- naquite (iron monosilicide), arsenic substitutional on silicon, substitution level 1/16: DFT-r2SCAN (remark: doubtful: the moment doesn't fit the electron count, so bands are partly filled on this k-mesh) net spin moment of the cell 15.96 μB, largest spin moment on one atom 1.352 μB
- Si13 Sn1 (I-4m2), neutral silicon monovacancy (site 3 of 7), simulation box of 28 atoms: DFT-r2SCAN mean outward shift of the defect site's first shell of neighbours -0.161 Å, largest shift of a host atom 1.101 Å
- Ca2 Cu3 Ge1 (P63/mmc), (10-10) surface plane, 13.8 Å slab: DFT-r2SCAN surface energy 0.85 J/m²
- Sc3Ti5N8 (R-3m): HISS density of states within about 0.4 eV of the Fermi level 0.268 states/eV per atom
- Pd1 S1 Sn1 (P213): DFT-PBEsol bulk modulus 112 GPa
- In1 Zn1 Zr2 (I4/mmm), (100) surface plane, 4.3 Å slab: DFT-PBEsol work function 3.77 eV
- In3 Te4 (R-3m), sulfur substitutional on tellurium (3-fold site), substitution level 1/16: r²SCAN+D3(BJ) lattice constant a 4.257 Å, lattice constant c 40.68 Å, mean distance from the doped site to its 3 nearest neighbours 2.588 Å, change in volume per atom -1.702 %
- F6 Mn1 Na1 Rb2 (I4/mmm), (100) surface plane, 11.7 Å slab: LDA+U largest spin moment on one atom 3.713 μB